First-principles data

Al2CuNi in Imm2, #44, +1% uniaxial strain along [001] / PBEsol / lattice constant a: 2.738 Å / unit-cell parameter b: 7.756 Å / cell length c: 4.783 Å / ρ: 5.761 g/cm³ / mean nearest-neighbour distance: 2.479 Å / d_min(Ni–first shell): 2.474 Å